First-principles data

Within PBEsol, V₅SiB₂ T2 phase (r2SCAN lattice parameters and atomic positions) is found to have an a-axis ρ₀λ figure of merit in the constant-mean-free-path approximation of 17.4 ×10⁻¹⁶ Ω m², a ρλ along the c axis at constant λ of 16.0 ×10⁻¹⁶ Ω m² and a ρ×λ figure of merit (constant mean free path, from the isotropic average of the conductivity tensor) of 16.9 ×10⁻¹⁶ Ω m².

Within HSE06 on r2SCAN+rVV10 geometries, the 180° domain wall on (10-10) in wurtzite Al0.500Mg0.250Zr0.250N (the zigzag inversion boundary IDB*, one random arrangement of 216 sites) (remark: not checked against measurements) is found to have a domain-wall energy of 137 mJ/m² and an average activation energy per unit wall area for moving a flat domain wall by one step of 219 mJ/m².